Calculated properties

Compound & Symmetry & experiment & Theory & Remark & Result \\
\hline
IrCo3Pt & R3m & - & r2SCAN meta-GGA & - & total magnetic moment per atom 1.33 μB/atom \\
β-HgS & F-43m & density = 7730 kg/m³ (β, 298 K), a = 5.84 Å (β, zincblende, 298 K) & r2SCAN meta-GGA & - & density 7.380 g/cm3; ⟨d$_{NN}$⟩ 2.571 Å; lattice parameter a 5.938 Å; min. NN distance for Hg 2.571 Å \\
InAlPSb & P3m1 & - & WC & - & formation energy from the elements -0.19 eV per atom \\
TaVCo6 & Pmm2 & - & r2SCAN meta-GGA & doubtful & mean density of states in a window of roughly ±0.2 eV centred on E$_{F}$ 0.750 states/eV per atom; DOS spin polarization near E$_{F}$ -40.44 %; Voigt–Reuss–Hill shear modulus 81.73 GPa; Young's modulus E in the Hill approximation 216.0 GPa; largest local magnetic moment (spin contribution) 1.496 μ_B; Voigt-Reuss-Hill Poisson ratio ν$_{VRH}$ 0.322 \\